Simulation summary

Within PBEsol + spin-orbit coupling, Ca3AuIn3Ge2 (P-62m) is found to have an ωp of 2.9 eV, an rms Fermi velocity of 0.62 ×10⁶ m/s, a spin-summed density of states at the Fermi energy of 0.19 per eV per atom, a dimensionless electron–phonon coupling (EPC) strength λ of 0.17, an electron-phonon coupling parameter for transport of 0.17 and a median phonon energy weighted by α_tr²F(ω)/ω of 13 meV. Within r2SCAN, thiospinel CuIr2S4 (Fd-3m) is found to have an ωp of 2.3 eV, an rms Fermi velocity of 0.26 ×10⁶ m/s, a spin-summed density of states at the Fermi energy of 0.50 per eV per atom, a dimensionless electron–phonon coupling (EPC) strength λ of 0.59, an electron-phonon coupling parameter for transport of 0.60 and a median phonon energy weighted by α_tr²F(ω)/ω of 13 meV. MgRhIr2 (Imm2) was studied in PBEsol + spin-orbit coupling, where its ωp equals 5.1 eV, its rms Fermi velocity equals 0.53 ×10⁶ m/s, its spin-summed density of states at the Fermi energy equals 0.52 per eV per atom, its dimensionless electron–phonon coupling (EPC) strength λ equals 0.26, its electron-phonon coupling parameter for transport equals 0.31 and its median phonon energy weighted by α_tr²F(ω)/ω equals 18 meV. Within r2SCAN, CaGaN (P4/nmm) is found to have an ωp of 4.2 eV, an rms Fermi velocity of 0.88 ×10⁶ m/s, a spin-summed density of states at the Fermi energy of 0.14 per eV per atom, a dimensionless electron–phonon coupling (EPC) strength λ of 0.29, an electron-phonon coupling parameter for transport of 0.23 and a median phonon energy weighted by α_tr²F(ω)/ω of 14 meV. HfAu (P4/nmm) was studied in r2SCAN, where its ħω_p,a equals 4.8 eV and its ωp (E ∥ c) equals 3.7 eV. Within r2SCAN, BaIr2In9 (P6/mmm) is found to have an ωp of 2.8 eV, an rms Fermi velocity of 0.69 ×10⁶ m/s, a logarithmic average phonon frequency ω_log of 7.8 meV, an α²F(ω)/ω-weighted RMS phonon energy of 10 meV, a product λ⟨ω²⟩ of electron-phonon coupling strength and mean-square phonon energy of 25 meV² and a median phonon energy weighted by α²F(ω)/ω of 8.2 meV. MoNiP2 (P6_3/mmc) was studied in r2SCAN, where its ħω_p,a equals 3.3 eV and its ωp (E ∥ c) equals 3.5 eV. Ba5Al5Pb (P-6m2) was studied in PBEsol + spin-orbit coupling, where its ωp equals 2.2 eV, its rms Fermi velocity equals 0.37 ×10⁶ m/s, its spin-summed density of states at the Fermi energy equals 0.41 per eV per atom, its dimensionless electron–phonon coupling (EPC) strength λ equals 0.40, its electron-phonon coupling parameter for transport equals 0.41 and its median phonon energy weighted by α_tr²F(ω)/ω equals 9.9 meV. Within PBEsol + spin-orbit coupling, half-Heusler ZrRuSb is found to have an ωp of 4.0 eV, an rms Fermi velocity of 0.30 ×10⁶ m/s, a spin-summed density of states at the Fermi energy of 1.40 per eV per atom, a dimensionless electron–phonon coupling (EPC) strength λ of 0.78, an electron-phonon coupling parameter for transport of 0.79 and a median phonon energy weighted by α_tr²F(ω)/ω of 18 meV. YPdSn (P-62m) was studied in r2SCAN, where its ωp equals 3.0 eV, its rms Fermi velocity equals 0.47 ×10⁶ m/s, its logarithmic average phonon frequency ω_log equals 12 meV, its α²F(ω)/ω-weighted RMS phonon energy equals 14 meV, its product λ⟨ω²⟩ of electron-phonon coupling strength and mean-square phonon energy equals 39 meV² and its median phonon energy weighted by α²F(ω)/ω equals 12 meV. Within r2SCAN, Zr2NiAsP (P6_3/mmc) is found to have an ωp of 2.3 eV, an rms Fermi velocity of 0.46 ×10⁶ m/s, a logarithmic average phonon frequency ω_log of 18 meV, an α²F(ω)/ω-weighted RMS phonon energy of 21 meV, a product λ⟨ω²⟩ of electron-phonon coupling strength and mean-square phonon energy of 85 meV² and a median phonon energy weighted by α²F(ω)/ω of 19 meV. Within r2SCAN, SrPt2 (Fd-3m) is found to have an ωp of 4.5 eV, an rms Fermi velocity of 0.46 ×10⁶ m/s, a logarithmic average phonon frequency ω_log of 11 meV, an α²F(ω)/ω-weighted RMS phonon energy of 11 meV, a product λ⟨ω²⟩ of electron-phonon coupling strength and mean-square phonon energy of 70 meV² and a median phonon energy weighted by α²F(ω)/ω of 11 meV. Ni3Sn4 (R-3m) was studied in PBEsol + spin-orbit coupling, where its ħω_p,a equals 6.8 eV and its ωp (E ∥ c) equals 4.4 eV. HoRh2Ge2 (I4/mmm) was studied in r2SCAN, where its ωp equals 4.2 eV, its rms Fermi velocity equals 0.46 ×10⁶ m/s, its spin-summed density of states at the Fermi energy equals 0.54 per eV per atom, its dimensionless electron–phonon coupling (EPC) strength λ equals 0.42, its electron-phonon coupling parameter for transport equals 0.47 and its median phonon energy weighted by α_tr²F(ω)/ω equals 12 meV. CsCl-type CaHg (Pm-3m) was studied in r2SCAN, where its ωp equals 6.7 eV, its rms Fermi velocity equals 0.92 ×10⁶ m/s, its spin-summed density of states at the Fermi energy equals 0.53 per eV per atom, its dimensionless electron–phonon coupling (EPC) strength λ equals 0.38, its electron-phonon coupling parameter for transport equals 0.42 and its median phonon energy weighted by α_tr²F(ω)/ω equals 6.0 meV. AgTi3S6 (P-31c) was studied in r2SCAN, where its ωp equals 2.2 eV, its rms Fermi velocity equals 0.31 ×10⁶ m/s, its logarithmic average phonon frequency ω_log equals 19 meV, its α²F(ω)/ω-weighted RMS phonon energy equals 25 meV, its product λ⟨ω²⟩ of electron-phonon coupling strength and mean-square phonon energy equals 190 meV² and its median phonon energy weighted by α²F(ω)/ω equals 21 meV.